RPBE on r2SCAN geometries gives one impact of a neutral 25 eV Ar atom on clean Si(100)-p(2×2) (buckled dimers) + 13.5 F/nm² (incident along the normal, on a line that passes 0.72 Å from F 1.0 Å above the top and 1.81 Å from Si 0.2 Å below the top, slab at 0 K, at the moment of the greatest force on the projectile) (remark: not checked against measurements; one trajectory, not a mean) a PE vs. resting slab + distant projectile of 9.05 eV. PBEsol on r2SCAN geometries gives one impact of a neutral 6.8 eV Xe atom on pristine Pt(111) (at peak projectile force in an impact at 30° to the surface normal on a slab at 0 K, incoming line at perpendicular distances of 1.53 and 1.72 Å from two uppermost Pt atoms) (remark: not checked against measurements; one trajectory, not a mean) a PE vs. resting slab + distant projectile of 2.37 eV.